DFT results

SnGeSi8C10 [P1, #1]
functional: PBE+D3(BJ)
remark: doubtful: it includes the strain energy of another functional's geometry
ΔE_f: -0.10 eV per atom

alpha-Sr2VO4 [I4/mmm], (001) surface, 12.8 Å film
functional: MACE-MPA-0 (machine-learned potential)
γ_surf: 0.57 J/m2